Crystal, Space group, Case, Theory, Result, experiment
monoclinic Ba₂LaNbO₆, C2/m, -, HSE06, computed energy gap 4.6 eV, -
monoclinic ZrSe₂I₂, C2/m, -, r2SCAN+rVV10, volume 33 A^3/atom, -
monoclinic Lu₂NiIrO₆, P2₁/c, -, r2SCAN+U, ΔE_f -2.5 eV/atom, -
cubic NaAu₃HfSe₄, P4̄3m, -, r2SCAN+rVV10, ΔE_f -0.6 eV/atom, -
trigonal Ni₂UO₆, P312, -, r2SCAN+rVV10, ΔE_f -2.0 eV/atom, -
tetragonal ordered Cs₀.₇₅Li₀.₂₅Sn, P4̄m2, -, r2SCAN, mass density 3.99 g/cc; energy above the convex hull of competing phases 58 meV atom⁻¹; cohesive energy (E_coh) 2.44 eV/atom, -
monoclinic MnRuBr₆, C2, -, r2SCAN+U+rVV10, mass density 4.78 g/cc; energy above the convex hull of competing phases -6 meV atom⁻¹, -
rhombohedral Mn₂CrHf₂N₅, R3m, transition: Néel, r2SCAN linear response, Curie-Weiss temperature from linear response -1663 K, -
rhombohedral CsNaGa₂H₈, R3̄, -, HSE06, computed energy gap 6.2 eV, -
trigonal TlScS₂, P3̄m1, -, r2SCAN, ε_elec from r2SCAN 8.13, -
monoclinic HTeOF₅, P2₁, -, r2SCAN+D4, mass density 3.93 g/cc; energy above the convex hull of competing phases -2 meV atom⁻¹, -
tetragonal MnRuSb, P4/nmm, "double counting: fixed, kelvin: 600", PBEsol+DMFT at 600 K with a fixed double counting, "minimum of the magnetic-ion character at the VBM and at the CBM (DMFT, 0 if gapless or if the gap is set by a wide band) 0.0 %", -
hexagonal barium monoferrite (BaFe₂O₄), P6₃22, -, r2SCAN+rVV10, mass density 4.70 g/cc; cohesive energy (E_coh) 5.53 eV/atom, "BaFe2O4 (hexagonal, P63/mmc): density = 4.78 g/cm³ (298 K, X-ray)"
tetragonal CsLiCdSe₂, P4₂/mmc, -, r2SCAN, volume 29 A^3/atom, -
hexagonal SmMgPt, P6̄2m, -, PBE, ΔE_f -0.9 eV/atom, -
orthorhombic Lu₂ZnHfO₆, Cmc2₁, -, an optimally tuned hybrid with spin-orbit coupling, computed energy gap 6.0 eV, -